First-principles data

HSE06 hybrid DFT gives Nb4ZnC2S (space group P-6m2) an atomic volume of 14 Å^3/atom.
HSE06 hybrid DFT predicts that Bi2O2Se (space group I4/mmm) (at 2.5 GPa) has a calculated E_gap of 1.2 eV.
HSE06 hybrid DFT predicts that InGa2AsSb2 (space group No. 156) has a N(E) within ~0.2 eV of E_F of 0.040 states/eV per atom.
SOGGA predicts that RuCu3Al4 (space group No. 123) has a N(E) within ~0.2 eV of E_F of 0.259 states/eV per atom.
r2SCAN meta-GGA predicts that SrCaNCl (space group No. 187) has a ΔE (vs. P63mc phase) of 0.31 meV atom⁻¹.
DFT (PBEsol) predicts that CSi9 (space group No. 82) has an elastic constant C13 of 74.49 GPa, an elastic constant C33 of 183.6 GPa, an elastic constant C44 of 88.89 GPa, a Poisson's ratio ν_H in the Hill approximation of 0.229, a theoretical Vickers hardness (H_v, empirical model) of 10.90 GPa and an aggregate compressional wave velocity V_P of 9.062 km/s.
DFT (PBEsol) predicts that MgCdZn2S4 (space group No. 121) (+1.5% uniaxial strain parallel to [110]) has an E_strained − E_unstrained of 1.035 meV atom⁻¹ and a σ_uniaxial (tensile > 0) of 1.034 GPa.
PET-OMAD-S (machine-learned potential) predicts that K2H2S (space group No. 139) (remark: without LO-TO splitting) has a highest-frequency Γ mode without LO–TO splitting of 3982 cm⁻¹.
r2SCAN meta-GGA gives Ti2Si2O7 (space group No. 12) (remark: doubtful: it relaxed to a cell whose proportions differ from the given one's by over 8%; without LO-TO splitting) a highest-frequency Γ mode without LO–TO splitting of 1173 cm⁻¹.
BLYP gives CaIn2O4 (space group No. 63) (under biaxial strain of +0.5% in the (100) plane) an atomic volume of 14 Å^3/atom.
BEEF-vdW gives Pb4SSe2Te (space group P2/m) (+0.8% biaxial strain in the (001) plane) an E_strained − E_unstrained of 0.763 meV atom⁻¹ and an average of the two in-plane principal stresses (tension taken as positive) of 0.502 GPa.
TASK predicts that LiMgAuSe2 (space group Pccm) has a conduction-band effective mass of 0.51 m_0.
r2SCAN meta-GGA gives Ta4CN3 (space group No. 35) an atomic volume of 11 Å^3/atom.
HSE06 hybrid DFT gives Fe4Pd5 (space group I4/mmm) (remark: doubtful: it relaxed to a cell whose proportions differ from the given one's by over 8%) a net spin moment of 1.7 μB/atom.
PET-OMat-S (machine-learned potential) gives Ga5P4Sb (space group R3m) a heat of formation of -0.3 eV per atom.
r²SCAN+rVV10 predicts that Sc3NiAu2 (space group P4/mmm) has a heat of formation of -0.7 eV per atom.